Computed values

Task: estimate the r2SCAN result for NaAgCdGeSe4 (I-4).
Answer: atomic volume 27 Å3/atom

Task: estimate the HSE06 result for CaMn2P2 (P2_1/m) (remark: doubtful: it relaxed to a cell whose proportions differ from the given one's by over 8%).
Answer: atomic volume 21 Å3/atom

Q: What does PBEsol give for Cs3RbN6Cl2 (P4)?
A: The atomic volume is 25 Å3/atom.

Task: estimate the PBEsol result for V2IrC (R-3m).
Answer: atomic volume 11 Å3/atom

Q: What does LDA give for Zn3Al2 (I4/mmm)?
A: The atomic volume is 14 Å3/atom.

Task: estimate the PBEsol result for Zr2NbCN (C2).
Answer: atomic volume 14 Å3/atom

Task: estimate the r2SCAN+D3(BJ)-ATM result for Sc3Al3P2O6 (C2/m).
Answer: atomic volume 13 Å3/atom

Task: estimate the r2SCAN result for InAl2Sb3 (Pmn2_1).
Answer: atomic volume 31 Å3/atom